First-principles data

When B trapped at a vacancy in Ta (P42/mnm) (the lowest of the inequivalent Ta sites, B next to 10 Ta) is calculated with PBEsol on rescaled r²SCAN geometries (remark: not checked against measurements), the binding energy of interstitial B to the vacancy (positive if they attract, without zero-point energy) is 1.85 eV and the binding energy of interstitial B to the vacancy (positive if they attract, with zero-point energy from r2SCAN) is 1.91 eV.
We ran PBEsol on rescaled r²SCAN geometries on the V_N–B complex in tantalum nitride TaN (P-62m) (boron with 5 Ta in its first coordination shell) (remark: not checked against measurements) and found that its binding energy of interstitial B to the vacancy (positive if they attract, without zero-point energy) is 4.49 eV and its binding energy of interstitial B to the vacancy (positive if they attract, with zero-point energy from r2SCAN) is 4.48 eV.